Computed values

MoW₃Os₂Te₈ (P1) | PBEsol+U (remark: doubtful: it includes the strain energy of another functional's geometry) | ΔH_mix relative to Mo₂OsTe₄ (P1̄) and W₂OsTe₄ (P1̄) -4.763 meV/atom